Ti₄PdCu intermetallic (P4/mmm, no. 123) by PBEsol -> heat of formation -0.29 eV/atom
ordered Hf₀.₇₅Ti₀.₂₅Te₂, isolated sheet by LDA -> work function φ 5.06 eV